- Sc2RhNi (P4/mmm): DFT-HSE06 E_f -0.9 eV per atom